HSE06 hybrid DFT gives Ge on Zr's site next to Mg on Zr's site in monoclinic ZrO2 [P21/c] (charge -1, spin 1/2, about C1 symmetry, nucleus: Zr with 7 O at 2.09 to 2.21 Å, 3.12 Å from the atom with the most spin) (remark: this charge is never the stable one) a CQ(⁹¹Zr) of -22.7 MHz, a η of 0.86, a net spin within the atom's Voronoi cell of -0.005 electrons, a s-orbital spin population in the atom's PAW sphere of -0.001 electrons and a d-orbital spin population in the atom's PAW sphere of -0.004 electrons.